Simulation summary

Formula; System; Functional; Remark; Nuclear quadrupole coupling constant C_Q of ¹⁷O [MHz]
amorphous InGaZnO4 with a low mass density of 5.24 g cm⁻³; O atom (bonded to 1 In and 2 Ga at 1.82 to 2.07 Å), melt-quench model no. 5, without defects; HSE06 on r2SCAN geometries; "such values missed their lab check; a learned potential made the glass"; 6.03